Within r²SCANh, Y2HfGeO7 (space group Cm) (pressurized to 10 GPa) is found to have a calculated min. direct gap of 4.089 eV.

Na5LiSe6 (space group P-62m) was studied in LDA (remark: doubtful: it includes the strain energy of another functional's geometry), where its E_form equals -0.84 eV atom⁻¹.

MoNbSeTe3 (space group P3m1) was studied in LDA, where its calculated band gap equals 0.00 eV.

InGa3Te4 (space group P3m1) (-1.6% biaxial strain in the (0001) plane) was studied in PET-OMAD-S+D3(BJ) (machine-learned potential), where its E_strained − E_unstrained equals 4.153 meV/atom and its avg. in-plane stress (+ = tension) equals -1.442 GPa.